amorphous Si0.456N0.544:H (7.7 at.% H, mass density 2.9 g cm⁻³) was studied in r²SCAN+rVV10 (remark: a learned potential made the glass), where its average BEC of H equals -0.23 e, its average BEC of N equals -2.57 e and its average BEC of Si equals 3.10 e.
Within r²SCAN+rVV10, amorphous Ta17.9Ge9.6Al3.4O69.1 (remark: a learned potential made the glass) is found to have an average BEC of Al of 3.23 e, an average BEC of Ge of 3.76 e, an average BEC of O of -2.21 e and an average BEC of Ta of 5.90 e.
Within r²SCAN+rVV10, amorphous B32.3O59.1Ba4.5Al4.1 (remark: a learned potential made the glass) is found to have an average BEC of Al of 2.72 e, an average BEC of B of 2.19 e, an average BEC of Ba of 2.60 e and an average BEC of O of -1.59 e.
amorphous Ge2S3 was studied in r²SCAN+rVV10 (remark: a learned potential made the glass), where its average BEC of Ge equals 2.36 e and its average BEC of S equals -1.57 e.
amorphous Hf20La7.3Si7.3O65.5 was studied in r²SCAN+rVV10 (remark: a learned potential made the glass), where its average BEC of Hf equals 4.80 e, its average BEC of La equals 4.23 e, its average BEC of O equals -2.34 e and its average BEC of Si equals 3.45 e.
amorphous La24.7Si7.1Zr5.6O62.5 was studied in r²SCAN+rVV10 (remark: a learned potential made the glass), where its average BEC of La equals 4.07 e, its average BEC of O equals -2.39 e, its average BEC of Si equals 3.13 e and its average BEC of Zr equals 4.77 e.
amorphous Ti42Ta40Si11Ba7 oxide was studied in r²SCAN+rVV10 (remark: a learned potential made the glass), where its average BEC of Ba equals 2.96 e, its average BEC of O equals -2.42 e, its average BEC of Si equals 3.93 e, its average BEC of Ta equals 6.29 e and its average BEC of Ti equals 4.91 e.
Within r²SCAN+rVV10, amorphous Zr42Hf25Ti25Ta8 oxide (remark: a learned potential made the glass) is found to have an average BEC of Hf of 5.15 e, an average BEC of O of -2.54 e, an average BEC of Ta of 5.92 e, an average BEC of Ti of 4.84 e and an average BEC of Zr of 5.26 e.
Within r²SCAN+rVV10, amorphous Si13.1Sr9Ti8.3Al7.1O62.5 (remark: a learned potential made the glass) is found to have an average BEC of Al of 2.79 e, an average BEC of O of -1.87 e, an average BEC of Si of 3.22 e, an average BEC of Sr of 2.53 e and an average BEC of Ti of 3.89 e.
amorphous Si68B17La15 oxide was studied in r²SCAN+rVV10 (remark: a learned potential made the glass), where its average BEC of B equals 2.24 e, its average BEC of La equals 3.78 e, its average BEC of O equals -1.72 e and its average BEC of Si equals 3.26 e.
Within r²SCAN+rVV10, amorphous arsenic-sulfur (38 at.% As and 62 at.% S) (remark: a learned potential made the glass) is found to have an average BEC of As of 1.94 e and an average BEC of S of -1.19 e.
amorphous Ta16.7Nb8.9Bi4.2O70.2 was studied in r²SCAN+rVV10 (remark: a learned potential made the glass), where its average BEC of Bi equals 4.46 e, its average BEC of Nb equals 6.07 e, its average BEC of O equals -2.51 e and its average BEC of Ta equals 6.18 e.
amorphous Si21K11.5B6.6Li2.1O58.8 was studied in r²SCAN+rVV10 (remark: a learned potential made the glass; the cells have voids), where its average BEC of B equals 2.04 e, its average BEC of K equals 1.16 e, its average BEC of Li equals 1.00 e, its average BEC of O equals -1.56 e and its average BEC of Si equals 3.00 e.
amorphous germanium-tellurium-sulfur (32 at.% Ge, 35 at.% Te and 33 at.% S) was studied in r²SCAN+rVV10 (remark: a learned potential made the glass), where its average BEC of Ge equals 2.35 e, its average BEC of S equals -1.88 e and its average BEC of Te equals -0.42 e.
Within r²SCAN+rVV10, amorphous Zr17.3Ta7.7Ti7.1O67.9 (remark: a learned potential made the glass) is found to have an average BEC of O of -2.56 e, an average BEC of Ta of 6.05 e, an average BEC of Ti of 4.88 e and an average BEC of Zr of 5.37 e.
Within r²SCAN+rVV10, amorphous La50Hf40Pb10 oxide (remark: a learned potential made the glass) is found to have an average BEC of Hf of 4.83 e, an average BEC of La of 4.19 e, an average BEC of O of -2.62 e and an average BEC of Pb of 2.90 e.